When orthorhombic MgV2O5 (Cmcm) (start: r²SCAN) is calculated with G0W0@r²SCAN, the Eg (G0W0/r2SCAN) is 3.51 eV, the smallest same-spin direct gap from G0W0 on top of r²SCAN is 3.53 eV, the spin splitting of the conduction band edge (r2SCAN+G0W0) is 0.00 eV and the energy separation between the spin-up and spin-down valence band maxima in single-shot GW starting from r2SCAN is 0.00 eV.